Calculated properties

(11-20)-oriented hexagonal yttrium oxide sulfide surface (#164), thickness t = 7.5 Å by PBEsol -> electron affinity 2.01 eV
(0 0 1)-oriented rutile tin(IV) oxide surface, thickness t = 8.0 Å by revPBE+D3(BJ) -> electron affinity 6.20 eV; vs measured: SnO2 (P42/mnm): electron affinity = 5 eV
(11-20)-oriented ilmenite cadmium metastannate surface (#148), thickness t = 5.5 Å by r²SCAN -> electron affinity 5.04 eV
(1 1 0)-oriented KCsF2 surface (#123), thickness t = 8.6 Å by PBEsol -> electron affinity 0.80 eV